Computed values

GGA-PBEsol gives grain-boundary diffusion of Mn along the Σ11 (113)[1-10] symmetric tilt boundary of fcc Rh (remark: the same calculation in r2SCAN missed its lab check) a segregation energy referenced to the solute's lowest-energy site in bulk Rh (negative values favor segregation) of -0.05 eV.
r2SCAN meta-GGA gives aluminum diffusion along the CSL heterointerface of Rh(111) and O-terminated low-quartz SiO2(0001) (matched at 13:4 surface cells, rotated by 13.9°, SiO2 strained by -1.5% and -1.5%) (remark: this method missed its lab check; an idealized interface; metastable, as the host can rebuild around the defect) a segregation energy referenced to the solute's lowest-energy site in bulk Rh (negative values favor segregation) of -2.52 eV.